Simulation summary

cubic barium disilicide (BaSi₂) [P4₃32], (001) face, 5.0 Å film | DFT (r2SCAN) (remark: doubtful) | WF: 2.99 eV